Computed values

monoclinic AsPSe10Ti2Tl2 (Cm, monoclinic) by PBE → mixing enthalpy with respect to P-1 TlTiPSe5 and P-1 TlTiAsSe5 0.233 meV per atom